Computed values

Calculations on AlH(CH3) adsorbed on a RuAl(100) slab, Al-terminated and precovered with 3.1 Cp per nm² (1.61 nm² cell) with optB88-vdW//rev-vdW-DF2 (remark: the same calculation in rev-vdW-DF2 missed its lab check on clean surfaces) yield a formation energy with respect to solid Al and gas-phase CH4 of 0.09 eV.
Calculations on the transfer of one hydrogen atom from Si2H6* to the surface, leaving SiH3SiH2*, on NiSi(111) (Ni/Si-terminated, 2.6 preadsorbed PF3/nm²) (1.16 nm² cell) with optB88-vdW//rev-vdW-DF2 (remark: the same calculation in rev-vdW-DF2 missed its lab check on clean surfaces' barriers; the layer rearranges into a higher form than its reference, and a lower one may exist) yield a forward activation barrier from the adsorbed reactant of 0.59 eV and a transition-state energy relative to the separately adsorbed products of 1.81 eV.
With r²SCAN on r²SCAN+rVV10 geometries, we obtain for a C atom (bonded to H, 2 C and Ir, and to Ir of the surface) of intact adsorbed (1,5-cyclooctadiene)(ethylcyclopentadienyl)iridium on Ir(111), with a quarter layer of O in fcc hollows (2×2) (coverage 0.98 per nm²) a net Bader charge of the carbon atom in the ground state of -0.20 e, a Bader charge of C with the core hole (hole charge included) of -1.07 e and a screening electrons gained by the adsorbate with the core hole (Bader count, which overstates charge transfer) of 0.63.
Calculations on thermally activated ALD of MoSi2 on the silicon-terminated (10-11) plane of its hexagonal form, dosing MoF6 and then Si3H8 (doses: 10 Pa for 2 s then 100 Pa for 10 s, with 5 s purges) with a mean-field microkinetic model on rev-vdW-DF2 (worse than guessing on published processes) (remark: this model missed its lab check; some by-products' volatility is assumed; saturation is unsure, as dense layers rebuild the surface; a dose's limit may be the assumed depth at some temperatures) yield a low-temperature edge of the ALD window for temperatures scanned from 50 to 400 °C of 75 °C and a maximum deposition temperature within the ALD window, scanned from 50 to 400 °C of 400 °C.
Calculations on the vapor-phase oxidative addition (OA) step RhCl(CO) + PH3 → RhH(PH2)Cl(CO) with PW6B95-D3(BJ)//ωB97X-D3(BJ) (remark: the same calculation in ωB97M-V missed its lab check on activation energies) yield a ΔH‡(298 K) relative to separated reactants on the triplet surface of 1.9 kJ/mol.
With r²SCAN+rVV10 on rev-vdW-DF2 geometries, we obtain for an ordered monolayer of the thiol C12H26S (R-SH → RS* + ½ H2, R = dodecyl) on pristine Al(111) (4.84 molecules per nm², 1 per cell) (remark: not checked against measurements; a thicker slab binds a little more weakly) a reaction energy per molecule relative to the uncoated surface and gas-phase molecules (negative = favorable) of -2.02 eV.
Calculations on antipolar orthorhombic (Pbca) HfO2 co-doped with 6.25 cat.% Si and 6.25 cat.% Ce (stress-free, one quasi-random Hf28Si2Ce2O64 cell) with LDA (remark: not checked against measurements) yield a smallest pseudocubic lattice constant of 4.967 Å, an intermediate axis length of the pseudocubic unit cell of 5.024 Å and a length of the longest pseudocubic cell edge of 5.171 Å.
Calculations on an isolated [110] wire in vacuum, 1.05 nm in diameter, of HfN [Fm-3m, cubic] (24 atoms per repeat, as Hf12N12) with RPBE on rescaled r²SCAN geometries (remark: this method missed its lab check on elements' work functions) yield a work function of 3.62 eV.
With r²SCAN+rVV10, we obtain for a C atom (bonded to 3 H and C; one of 5 alike) of intact adsorbed Ta(OEt)5 on hydroxylated α-Al2O3(0001) termination with 15.3 μ-OH/nm² (coverage 0.73 per nm²) a bonded C–H distance of 1.09 Å, an interatomic distance between bonded C atoms of 1.52 Å and a Δz above the uppermost heavy atom of the adsorbate-free surface of 3.7 Å.
With optB88-vdW//rev-vdW-DF2, we obtain for CoH(PF3)4* → Co(PF3)4* + H* on Si-precovered Co/Si-terminated CoSi(100) (14.1 Si/nm²) (1.56 nm² cell) (remark: the same calculation in rev-vdW-DF2 missed its lab check on clean surfaces' barriers; the surface itself rearranges) a forward activation barrier from the adsorbed reactant of 0.15 eV and a transition-state energy relative to the gas-phase reactant of -0.70 eV.
Calculations on interstitial B (B_i) diffusion in ScAl [Pm-3m, cubic] with RPBE + harmonic transition-state theory on rescaled r²SCAN geometries and vibrations (remark: not checked against measurements; the whole cell distorts at a saddle, so it may depend much on the cell's size) yield a log₁₀ D (D in m²/s) at 100 °C of -15.8, a log₁₀ D (D in m²/s) at 400 °C of -11.6, a log₁₀ D (D in m²/s) at 800 °C of -9.6, an Arrhenius activation energy E_a of diffusion at 400 °C of 0.70 eV and a log₁₀ of the diffusivity prefactor in m²/s at 400 °C of -6.4.
Calculations on vacancy-assisted Zr migration in TiSi2 [Cmcm, orthorhombic] (on Ti's site, paired with a vacancy of Ti, axes a < c < b, rich limits set by the pure elements or spontaneous vacancies, ignoring other compounds) with optB86b-vdW on r²SCAN geometries (remark: the same calculation in r2SCAN missed its lab check; an upper bound; diffusion in real samples may be far faster) yield an activation energy of diffusion with equilibrium vacancies, Ti-rich of 8.09 eV and an activation energy of diffusion with equilibrium vacancies, Si-rich of 6.39 eV.
Calculations on gaseous AsH2(NEtMe) (name: (ethylmethylamino)arsine) with ωB97M-V//ωB97X-D3(BJ) (remark: the ion is at best metastable) yield a weight of As-centered 4p orbitals in the relaxed anion's excess-electron orbital of 42 %, a weight of N-centered 2p orbitals in the relaxed anion's excess-electron orbital of 40 %, a weight of H-centered 1s orbitals in the relaxed anion's excess-electron orbital of 8 % and an added-electron orbital character not attributable to occupied free-atom shells (geometry-optimized anion) of 5 %.
Calculations on the band of the Al-Cl stretch of Cl bonded to Al (mixed with the Zn-O stretch of O bonded to Al and two Zn; one mode per cell) at the reacting site after the step O-H* + O-AlCl2* → (O)2AlCl* + HCl (earlier: AlCl3 monomer binds at O-H and loses Cl as HCl) on amorphous InGaZnO4 with 6.9 OH per nm² (1.2 nm² cell) with r²SCAN+rVV10 (remark: such values missed their lab check in r2SCAN+rVV10; one small patch, and a learned potential made the glass; other bonds also changed, which the equation doesn't show; the product may have lower forms; less sure, as it couples to atoms that were held) yield an ω_harm of 447 cm⁻¹ and a ν̃_harm with H replaced by ²H of 445 cm⁻¹.
Calculations on the Li–Fe complex (Li_Ga–Fe_Ga) in α-GaN (charge -2, spin 5/2, about Cs symmetry, nucleus: Li with 4 N at 2.03 to 2.08 Å, part of the defect, 3.13 Å from the atom with the most spin) with DD-PBE0 on HSE06 geometries yield an isotropic HFCC of ⁷Li of 0.85 MHz, an anisotropic ⁷Li hyperfine constant b (A∥ = a + 2b) of 0.94 MHz, a nuclear quadrupole coupling constant of lithium-7 of -0.05 MHz and a net unpaired spin inside the atomic Voronoi polyhedron of 0.010 electrons.
With HSE06, we obtain for the Y–N complex (Y_Zr–N_O) in HfZrO4 [Pc, monoclinic] (an ordered alloy, in its lowest form at each charge) (remark: not checked against measurements) a P_min (q = 0), lowest principal value of the elastic dipole tensor P_ij (P > 0 for expansion) of 4.1 eV, a P_2 (q = 0), elastic dipole tensor eigenvalue with P_1 ≤ P_2 ≤ P_3 (positive for expansion) of 16.1 eV and a largest principal value of the elastic dipole tensor in charge state 0 (positive for lattice expansion) of 21.9 eV.
With HSE06 on r²SCAN geometries, we obtain for an O atom (bonded to 3 Ga at 1.89 to 1.91 Å) in amorphous oxide of Ga and Zn in the atomic ratio 5:1 (defect-free, quenched sample 4) (remark: such values missed their lab check; a learned potential made the glass) a C_Q(¹⁷O) of 6.26 MHz.
With rev-vdW-DF2//r²SCAN+rVV10, we obtain for the etch step SOCl2(g) → Cl (on 2 La) + SOCl (on 1 La and 1 O), with the surface's La-O formed (SOCl2 breaking its S-Cl bond) on clean hexagonal La2O3(0001) (1.20 nm² cell) (remark: not checked against measurements) a reaction energy ΔE_r (product relative to isolated reactants) of -2.03 eV.
With HSE06, we obtain for Bi incorporated on the Li sublattice (Bi_Li) in ferroelectric LiTaO3 (remark: spin-orbit coupling matters here, and is left out; the host's gap is unsure) a transition level (+4/+2) above E_v of 1.77 eV and a transition level (+4/+2) below E_c of 3.66 eV.
With rev-vdW-DF2, we obtain for the band of the antisymmetric deformation of CH3 bonded to N (12 modes per cell) at the reacting site after the step Zn-O-H* + Hf(NMe2)4 → Zn-O-Hf(NMe2)3* + HNMe2 (earlier: ZnMe2 binds at O-H and loses Me as CH4, then H2O replaces the grafted group's Me with OH, releasing CH4) on α-cristobalite SiO2(101) surface with 4.9 single silanol groups per nm² (1.6 nm² cell) (remark: not checked against measurements; the product may have lower forms) an IR intensity per cell with the field normal to the surface of 25 km/mol.
Calculations on In-Sb bond breaking by HBr(aq) in InSb modeled as an In(OH)2(H2O)-SbH2 cluster (3 further explicit waters, etchant at 1 mol/L, its parts already together, a path on which the metal first binds the new group) with ωB97M-V/C-PCM//B3LYP-D4 (remark: this method missed its lab check; the change with temperature is unreliable; the metal has fewer neighbors than in many solids, so may react far more easily than its film; the metal may hold too few waters; ωB97M-V's barriers on metals are below measured ones) yield a decadic logarithm of the Eyring–Polanyi rate per bond in s⁻¹ at 80 °C with the pre-formed etchant complex at 1 mol dm⁻³ of -10.0.
With rev-vdW-DF2//r²SCAN+rVV10, we obtain for SiMe3Cl adsorbed on 4H-SiC(000-1), with one H on each top C atom (coverage 1.02 per nm², intact) (remark: not checked against measurements) a binding energy to the surface (negative if bound) of -0.34 eV.
Calculations on the vacancy–Ti complex (V_N–Ti_Si) in β-Si3N4 [P6_3/m, hexagonal] (on the N site with 3 Si neighbours at a mean 1.73 Å, net spin 0 μB at charge +1 and 1 μB at charge 0) with r²SCAN (remark: this method missed its lab check) yield a donor level (+1/0) above E_v of 1.32 eV and a donor level (+1/0) below E_c of 3.67 eV.
Calculations on the O–C complex (O_N–C_N) in sinoite (Si2N2O) (charge +1, spin 1/2, about C1 symmetry, nucleus: N with 3 Si at 1.69 to 1.74 Å, 2.82 Å from the atom with the most spin) with PBEsol on HSE06 geometries yield a ¹⁴N isotropic hyperfine coupling constant of 7.01 MHz, a dipolar hyperfine coupling T of ¹⁴N (A∥ = A_iso + 2T) of 2.13 MHz, a quadrupolar coupling constant C_Q for nitrogen-14 of -1.96 MHz and a net unpaired spin inside the atomic Voronoi polyhedron of 0.041 electrons.
With rev-vdW-DF2, we obtain for the band of the skeletal bend at C bonded to Ni and O (mixed with the skeletal bend at Ni bonded to three C and three Rh; 2 modes per cell) at the reacting site after the step Ni(CO)4 → Ni(CO)3* + CO* on bare Rh(111) surface (1.0 nm² cell) (remark: such values missed their lab check in r2SCAN+rVV10; the product may have lower forms) an intensity-weighted average harmonic wavenumber of 394 cm⁻¹.
With a mean-field microkinetic model on RPBE//rev-vdW-DF2 (worse than guessing on published processes), we obtain for Ti5Si3 grown by thermal ALD on Si/Ti-terminated Ti5Si3(0001) with a Ti(CH3CH(CH3)O)4 → SiH4 → H2 cycle (doses: 10 Pa for 2 s then 100 Pa for 10 s then 100 Pa for 10 s, with 5 s purges) (remark: this model missed its lab check; the model has no sink for the precursor's carbon, so any that stays limits growth; no growth of Ti5Si3; that may be false, as this functional puts deposition too far uphill) a net Si growth per cycle at 100 °C of 0.00 atoms/nm², a net Ti growth per cycle at 100 °C of 0.00 atoms/nm², a net Si growth per cycle at 300 °C of 0.00 atoms/nm², a net Ti growth per cycle at 300 °C of 0.00 atoms/nm², a net Si growth per cycle at 400 °C of 0.00 atoms/nm² and a net Ti growth per cycle at 400 °C of 0.00 atoms/nm².
Calculations on Be-doped GaSb (F-43m, 5.5×10²⁰ cm⁻³, 3.12% of Ga sites substituted) (periodic array of neutral dopants, at the undoped r2SCAN+rVV10 lattice) with r²SCAN yield an average linear lattice expansion if the cell were free to relax of -0.285 % and a dopant lattice expansion coefficient β = (Δa/a)/N of -5.18 Å^3.
Calculations on an O vacancy near the interface of amorphous La2O3 on amorphous SiO2 (1.2 Å into the amorphous SiO2 from interface 1, total charge 0, reaction: Si-Si + a free H atom → Si• + H-Si, or a bridge of H) with RPBE + transition-state theory with a kT/h prefactor (remark: one path at one site in one model; may include a change elsewhere in the stack; not checked against measurements) yield a log10 of the ZPE-corrected reverse rate constant in s⁻¹ at 125 °C of 1.5 and a log10 of the ZPE-corrected reverse rate constant in s⁻¹ at 400 °C of 6.4.
Calculations on the reaction O-H* + TiCl4 → O-TiCl3* + HCl (first ligand exchange) on hydroxylated MgO(111) bearing 13.1 bridging OH groups per nm² (0.91 nm² cell) with transition-state theory on r²SCAN+rVV10 (remark: this method missed its lab check on barriers; a lower path may exist; the path was followed in a higher electronic state; the saddle may be that of another motion) yield a log10 of the reaction rate per free site in s⁻¹ from the gas at 1 Torr and 300 °C of 4.1, a log10 of the reaction rate per free site in s⁻¹ from the gas at 1 Torr and 400 °C of 3.8, a decadic logarithm of the kinetic constant in 1/s for an intermediate crossing the barrier at 100 °C of 8.9, a decadic logarithm of the kinetic constant in 1/s for an intermediate crossing the barrier at 200 °C of 9.5, a decadic logarithm of the kinetic constant in 1/s for an intermediate crossing the barrier at 300 °C of 10.0 and a decadic logarithm of the kinetic constant in 1/s for an intermediate crossing the barrier at 400 °C of 10.3.
Calculations on the etch step (*Ge)2GeI2 + HI(g) → (*Ge)GeI3 + *GeH (HI breaking the Ge-Ge back bond; once the site has reacted with 1 HI) on H-terminated Ge(100)-(2×1) (one H per dimer atom) (1.28 nm² cell) with r²SCAN+rVV10 yield a length of the newly formed Ge–I bond in the product of 2.58 Å and a length of the newly formed Ge–H bond in the product of 1.54 Å.
With r²SCAN+rVV10, we obtain for a ferroelectric Pca2_1 Hf0.5Zr0.5O2(001) film sandwiched between O-terminated IrO2(100) electrodes under short-circuit conditions (8 cation planes thick, ordered alloy, rutile IrO2 strained to fit the film, abrupt single-domain model, polarization counted from cubic fluorite, with 1/2 O added and 1/2 H added for each outermost cation at its top interface, polarized toward the top interface, at the interface that the polarization points away from) (remark: not checked against measurements; the film reconstructed here) a density of atomic contacts across the interface between film-side O and electrode-side Ir of 7.6 per nm², a minimum d(O–Ir) across the interface (film O, electrode Ir) of 1.85 Å, an average length of interfacial contacts between O atoms of the film and Ir atoms of the electrode of 1.92 Å, a density of atomic contacts across the interface between film-side Zr and electrode-side O of 5.0 per nm², a minimum d(Zr–O) across the interface (film Zr, electrode O) of 2.19 Å and an average length of interfacial contacts between Zr atoms of the film and O atoms of the electrode of 2.40 Å.
With r²SCAN+rVV10//rev-vdW-DF2, we obtain for the reaction H2* → 2 H* on Ru/Si-terminated CsCl-type RuSi(110) precovered with 8.2 Cl per nm² (0.97 nm² cell) (remark: not checked against measurements; the layer rearranges into a higher form than its reference, and a lower one may exist; the surface itself rearranges; the layer rearranges into a lower form than its reference; the layer has a lower arrangement that the search missed; the search may have missed a lower arrangement of the layer) a reaction energy for separately adsorbed reactants and products of 0.13 eV.